First-principles data

wurtzite AlN (P63mc), Ge on Al's site next to O on N's site, charge +1, spin 1/2, about Cs symmetry, nucleus: Al with 4 N at 1.87 to 1.90 Å, 3.09 Å from the atom with the most spin, mean of 2 alike; HSE06 (remark: this charge is never the stable one; the sign means little, as η is near 1); ²⁷Al quadrupolar coupling constant: -3.05 MHz; EFG asymmetry parameter η: 0.99
the aqueous oxidation of the Ge-Ge bond of GeH2(GeH3)-GeH3 (a cluster model of germanium) by HO2⁻, 6 further explicit waters, etchant at 1 mol/L, one-step oxidation; B3LYP-D4/C-PCM (remark: this method missed its lab check; ωB97M-V's barriers for Ge and SiGe are far above those from measured etch rates); free-energy increase ΔG at 25 °C between the two states identified by ωB97M-V as setting the barrier: 120.1 kJ/mol
4H-SiC, (B_C + Be_Si) complex, polytype: 4H, defect charge: -2, total spin: 1/2, Si site: hexagonal, C site: quasi-cubic, approx. defect point group: Cs; r2SCAN on HSE06 geometries; N↑ − N↓ summed over all B atoms: 0.49 electrons; N↑ − N↓ summed over all Be atoms: 0.16 electrons; N↑ − N↓ summed over all C atoms: 0.25 electrons; N↑ − N↓ summed over all Si atoms: 0.10 electrons
o-HfO₂ (Pca2₁), (N_O + Zr_Hf) complex, charge 0, spin 1/2, on the O site with 3 Hf at a mean 2.10 Å, about C1 symmetry, nucleus: N with 2 Hf at 2.10 to 2.18 Å and 1 Zr at 2.19 Å, part of the defect and with the most spin; r2SCAN on HSE06 geometries (remark: the electron may be partly the host's own); quadrupolar coupling constant C_Q for nitrogen-14: 5.94 MHz; spin density integrated over the atom's Voronoi cell: 0.824 electrons
bare a-Al₂O₃, C atom (bonded to 3 H and Si; one of 3 alike) of intact adsorbed SiMe3Cl, surface concentration Γ = 0.90 nm⁻²; PBEsol ΔSCF on r2SCAN+rVV10 geometries (remark: not checked against measurements; one small patch, and a learned potential made the glass; at best metastable, as a reacted form is lower); C 1s binding energy shift relative to C bonded to 3 H and one Si in gas-phase SiMe3Cl: 0.12 eV
ZrHfO₄ (Pc), Cr_Hf, polar orthorhombic phase, Hf and Zr in alternate (001) planes, charge -2, spin 2, about C1 symmetry, nucleus: O with 1 Hf at 2.01 Å, 1 Cr at 2.09 Å and 1 Zr at 2.11 Å, 2.09 Å from the atom with the most spin; r2SCAN on HSE06 geometries; quadrupolar coupling constant χ of oxygen-17: 1.68 MHz; spin density integrated over the atom's Voronoi cell: 0.021 electrons
InGaZnO₄ glass, one Kr atom, at the minimum-energy site of one simulation cell, centre 2.27 Å from the closest atom of the guest-free glass, closest contact Kr···Zn = 2.65 Å; PBE0-D3(BJ) on r2SCAN+rVV10 geometries (remark: not checked against measurements; a learned potential made the glass; bonds of the glass change); solution energy (relative to the free gas, negative if bound): 1.74 eV
supported Fe_4 cluster on NH₂- and NH-covered β-Si₃N₄(10-10) (4.5 and 4.5 per nm², respectively), before reaction with the surface; rev-vdW-DF2 (remark: the same calculation in r2SCAN+rVV10 missed its lab check; an atom lies within the surface; rests on an intact structure that is metastable against reacting with the surface; the flat form may be barely stable, or a saddle; the flat form isn't level); flat-lying to heaped or upright conversion energy: -0.82 eV
gaseous SiHFCl2, name: dichlorofluorosilane; binary-encounter-Bethe (BEB) theory on G0W0 levels//ωB97X-D3(BJ) (remark: not checked against measurements); electron energy at the ionization cross section maximum: 78 eV
amorphous 3:1:1 indium-gallium-zinc oxide, O atom (bonded to 3 In at 2.07 to 2.16 Å), quenched structure 8, no defects; HSE06 on r2SCAN geometries (remark: such values missed their lab check; a learned potential made the glass); ¹⁷O quadrupolar coupling constant C_Q: 3.85 MHz
Ga at the Σ3 (111)[1-10] symmetric tilt grain boundary in bcc Mo, one solute atom per 0.69 nm²; RPBE (remark: only its sign in r2SCAN was checked against measurements); Rice-Wang change in work of separation per solute atom, solute at its most stable site on either fracture surface (negative if embrittling): -0.85 eV
reaction Ru(cymene)(tmm)* → Ru(cymene)* + tmm* on Ru(0001) precovered with 7.5 NH per nm², 1.59 nm² cell, cymene: p-cymene, tmm: trimethylenemethane; optB88-vdW//rev-vdW-DF2 (remark: the same calculation in rev-vdW-DF2 missed its lab check on clean surfaces' barriers; the layer has a lower arrangement that the search missed; the layer rearranges into a lower form than its reference; the clean surface's value is doubtful; only an estimate, as no saddle converged; it binds differently on the clean surface); ΔΔE_TS (covered − clean, each vs. gas phase): 1.70 eV